First-principles data

DFT-PBEsol predicts that diffusion of the Si self-interstitial along the (114)[1-10] symmetric tilt grain boundary in C11b WSi2 (remark: not checked against measurements) has a segregation energy from the same defect in bulk WSi2 (negative if bound) of -3.67 eV.